formula, symmetry, case, theory, result
Al2PAs, #156, -, PBE, calculated band gap 1.7 eV
CrOCl, -, atomically thin sheet, r2SCAN, electron affinity 4.8 eV
CsV3O8, #11, -, PBE+U, atomic volume 16 Å^3/atom
ScYN2, #123, -, PET-OMat-S (machine-learned potential), GH 130.2 GPa; Young's modulus (Voigt–Reuss–Hill average) 311.3 GPa; elastic constant C11 346.1 GPa; elastic constant C12 76.93 GPa; elastic constant C13 86.43 GPa; elastic constant C33 340.6 GPa